First-principles data

At the a collision-limit estimate on PBE0-D3(BJ) level, the gas-phase reaction AsH2(OtBu) → AsH2 + OtBu (remark: not checked against measurements) shows a common logarithm of an upper bound on the high-pressure-limit rate constant in s⁻¹ at 200 °C of -10.3, a common logarithm of an upper bound on the high-pressure-limit rate constant in s⁻¹ at 300 °C of -5.3 and a common logarithm of an upper bound on the high-pressure-limit rate constant in s⁻¹ at 400 °C of -1.7.
At the r2SCAN with semicore states level, an O atom (bonded to 3 In at 2.05 to 2.12 Å) in amorphous InZnO_x (In/Zn = 1/1) (defect-free, quenched sample 4) (remark: such values missed their lab check; a learned potential made the glass) shows a ¹⁷O quadrupole coupling constant (C_Q) of 5.41 MHz.
According to LAK on r2SCAN geometries, GaAs (F-43m) with C on 3.7% of the As sites (8.1×10²⁰ cm⁻³) (periodic array of neutral dopants, at the undoped r2SCAN lattice, no spin-orbit coupling) (remark: not checked against measurements) has a conduction valley offset ΔEL from the band edge (undoped host) of 0.272 eV and a doping shift ΔEL − ΔEc of the CB valley at L relative to the band edge of 0.221 eV.
At the PBEsol ΔSCF on HSE06 geometries level, an O atom (bonded to 2 Si at 1.61 to 1.66 Å with an angle of 145°; 3.6 Å from the defect's centre; 1.6 Å into the amorphous SiO2 from the interface at the C face (000-1) of 4H-SiC) at interstitial C (charge 0; 0.4 Å into the amorphous SiO2 from the interface at the C face (000-1) of 4H-SiC) in a stack of SiO2 on the polar faces of 4H-SiC (model 3) (remark: atoms' shifts narrowly missed their lab check; one small model of the interface; a lower structure may be missing) shows a ΔEB(O 1s) relative to the same atom in the defect-free system of -0.67 eV, an O 1s initial-state shift referenced to the same atom without the defect of -0.51 eV and a final-state term of ΔEB(O 1s) relative to the same atom in the defect-free model of -0.16 eV.
According to r2SCAN, c-Ge (Fd-3m) at a substitutional Sb doping level of 8.1×10²⁰ cm⁻³ (atomic fraction 1.85%) (periodic array of neutral dopants, at the undoped r2SCAN lattice, no spin-orbit coupling, conduction band edge taken at L) (remark: the same calculation in HSE06 missed its lab check; the band edge that is followed isn't the host's outermost in this method) has a calculated Eg(doped) − Eg(undoped), taken between host-like band edges of -0.001 eV.
According to HISS + transition-state theory with r2SCAN prefactors, interstitial H in amorphous In-Ga-Zn oxide (In:Ga:Zn = 1:2:1) (171-atom sample no. 3) (remark: a learned potential made the glass; the activation energy is too high, to judge by measurements) has a log D (base 10, D in cm²/s) for the +1 charge state at 100 °C of -18.8, a log D (base 10, D in cm²/s) for the +1 charge state at 200 °C of -15.0, a log D (base 10, D in cm²/s) for the +1 charge state at 300 °C of -12.5 and a log D (base 10, D in cm²/s) for the +1 charge state at 400 °C of -10.7.
According to HSE06, O on As's site in zinc-blende GaAs [F-43m] (charge 0, spin 1/2, about C3v symmetry, nucleus: Ga with 3 As at 2.46 Å, with the most spin) (remark: this charge is never the stable one; the isotropic part lacks core polarization) has a Fermi contact term for ⁶⁹Ga of 1721 MHz and an axial hyperfine coupling constant b of ⁶⁹Ga (with A∥ = a + 2b) of 75.3 MHz.
According to r2SCAN+rVV10, the ligand transfer O* + MoF6 → O-MoF5* + F*, which hands F to a top Al atom (originally bonded to 3 O) on adsorbate-free α-Al2O3(0001) (1.37 nm² cell) (remark: not checked against measurements; other bonds change too) has a reaction energy relative to the separated reactants of -4.38 eV.
According to PBEsol + dilute-defect thermodynamics, ZrAl intermetallic [Cmcm] (0.2 at.% excess Zr) (remark: the same calculation in r2SCAN missed its lab check on diffusion in compounds) has a c-axis effective activation energy for diffusion mediated by Al vacancies at 300 °C, E_f + Em of 2.56 eV, a c-axis effective activation energy for diffusion mediated by Zr vacancies at 300 °C, E_f + Em of 4.99 eV, an Arrhenius activation energy of Dc for the Al antisite-vacancy pair at 300 °C, including defect formation and migration of 7.03 eV, an Arrhenius activation energy of Dc for the Zr antisite-vacancy pair at 300 °C, including defect formation and migration of 2.07 eV, an effective activation energy of Al interstitial diffusion along the c axis at 300 °C (formation + migration) of 4.30 eV and an effective activation energy of Zr interstitial diffusion along the c axis at 300 °C (formation + migration) of 3.53 eV.
According to optB88-vdW//rev-vdW-DF2, NH2 adsorbed on Co/Si-terminated CoSi(100) (1.17 nm² cell) (remark: not checked against measurements; the surface itself rearranges; at best metastable in rev-vdW-DF2; a forced packing, past saturation) has an average formation energy per adsorbate at a coverage of 16.2 nm⁻², relative to gas-phase NH3 and H2 of 0.37 eV.
At the r2SCAN level, In_Zr in monoclinic zirconia [P2_1/c] (charge -1) shows an on-site force constant of In along the softest direction of 13.9 eV/Å², an intermediate principal value of the onsite force-constant tensor Φii of the indium atom of 16.8 eV/Å² and an In self-force constant along the stiffest principal axis of 18.2 eV/Å².
At the HSE06 level, interstitial H near the interface of HfO2 on Si(001) (0.3 Å into the Si from interface 1, the upper (001) face of Si against HfO2, bonded to 1 O at charge +1, bonded to 2 Hf at charge -1) (remark: one site in one model; one charge is only metastable; a lower state of another sort isn't counted; its depth differs with its charge; this method missed its lab check; includes rebonding) shows a mass-weighted displacement ΔQ between charge states 0 and -1 of 9.7 amu^½ Å.
According to BEEF-vdW on rescaled rev-vdW-DF2 geometries, a layer of atomic O on the Si-terminated CoSi2(111) surface (10.1 O atoms/nm²) (remark: the same calculation in rev-vdW-DF2 missed its lab check on pure metals; the thin clean slab is slightly more stable with its upper planes slid; the layer reconstructs the surface, and other reconstructions may be lower; metastable, as a structure with a displaced host atom lies lower) has a mean adsorption energy per O atom (O taken from gaseous H2O minus H2, negative if exothermic) of -0.63 eV.
At the r2SCAN with HSE06 band edges level, vanadium replacing Hf in polar orthorhombic hafnium oxide [Pca2_1] (in the growth that favours it most, with chemical potentials relative to the elements of -3.9 eV for V and -7.34 eV for Hf) (remark: not checked against measurements) shows a formation energy (charge +1, Fermi level at VBM) of -1.09 eV, a formation energy (charge 0, Fermi level at VBM) of 1.02 eV, a formation energy (charge -1, Fermi level at VBM) of 3.68 eV, a formation energy (charge -2, Fermi level at VBM) of 8.15 eV and a defect formation energy at mid-gap of 0.64 eV.
According to PW6B95-D3(BJ)//ωB97X-D3(BJ) (ωB97X-V for some structures), the vapor-phase exchange reaction of MoOF4 with SiH3N(CH3)2 yielding MoO(N(CH3)2)F3 + SiH3F (remark: not checked against measurements) has a Δ‡H at 298 K (singlet PES, referenced to separated reactants) of -25.5 kJ mol⁻¹.
At the HSE06 level, Ta_i in molybdenite (molybdenum disulfide) [P6_3/mmc] shows a distance between Ta and its nearest neighbor S in the +3 charge state of 2.46 Å, a distance between Ta and its nearest neighbor S in the +2 charge state of 2.48 Å, a distance between Ta and its nearest neighbor S in the +1 charge state of 2.46 Å and a distance between Ta and its nearest neighbor S in the -1 charge state of 2.24 Å.
At the rev-vdW-DF2//r2SCAN+rVV10 level, the reaction CuCl(py)* → CuCl(py)(g) (py = pyridine) at the added Cu atom (originally bonded to 3 Cu) on Cu(111) surface with an adatom (1.37 nm² cell) (remark: not checked against measurements) shows an etch product desorption energy of 1.62 eV.
According to harmonic transition-state theory on r2SCAN+rVV10//rev-vdW-DF2, the reaction H2O* + I* → HI* + OH* on Al-terminated γ-TiAl(110) (remark: the same calculation in rev-vdW-DF2 missed its lab check on barriers; a lower minimum lies just before the saddle; the slab's lower magnetic state isn't used) has a log10 of the site-normalized forward rate constant in s⁻¹ at unit coverages, 200 °C of 5.5, a log10 of the site-normalized forward rate constant in s⁻¹ at unit coverages, 300 °C of 6.5 and a log10 of the site-normalized forward rate constant in s⁻¹ at unit coverages, 400 °C of 7.2.
At the transition-state theory on CCSD(T)//PBE0-D3(BJ) level, the gas-phase reaction Zn(OtBu)2 + HF → ZnF(OtBu) + tBuOH (remark: not checked against measurements; the saddle lies below the separated products; the reactants first form a complex; the barrier from the reactants' complex may be much higher) shows a log10 k_eff (s⁻¹) per molecule at 100 Pa co-reactant pressure and 300 °C of 6.9 and a log10 k_eff (s⁻¹) per molecule at 100 Pa co-reactant pressure and 400 °C of 6.2.
At the HSE06 (relaxed in HSE06) level, the O2 interstitial in amorphous InGaZnO4 with a low mass density of 5.24 g cm⁻³ (at a site beside a void where it rests at charge 0 as a triplet O2 molecule, with O bonded to no metal, and O bonded to no metal) (remark: a learned potential made the glass; not checked against measurements, and a related check on crystals missed; one site in one model; includes a lasting rearrangement of the glass) shows a (−2/0) transition level below the conduction band of 0.45 eV, a (−1/0) acceptor level below the conduction band of 0.63 eV and a (−2/−1) double acceptor level below the conduction band of 0.27 eV.
At the r2SCAN level, substitutional Cl on the O site in amorphous In-Ga-O (In:Ga = 1:1) (at an O site originally bonded to Ga at 2.02 Å, In at 2.09 Å, In at 2.17 Å, In at 2.33 Å, Fermi level at the conduction band minimum, against ½Cl2 and ½O2) (remark: a learned potential made the glass; not checked against measurements; one site in one model) shows a ΔEf (charge +1) of 2.25 eV.
At the r2SCAN-D4//ωB97X-D3(BJ) level, gaseous PHF2 (name: difluorophosphine) (remark: not checked against measurements) shows an adiabatic ionisation potential (AIP) of 10.07 eV.
At the ωB97X-D3(BJ) level, gaseous PtBr3⁺ (singlet, cation of: platinum tribromide) shows a net atomic charge of platinum in the Hirshfeld scheme of 0.57 e and a q_Hirshfeld per Br atom of 0.14 e.
According to CCSD(T)//PBE0-D3(BJ), the gas-phase reaction GeCl3(OiPr) → GeCl3(OH) + propene (remark: not checked against measurements) has a reaction enthalpy change, ΔH_rxn (298 K) of 66.3 kJ mol⁻¹.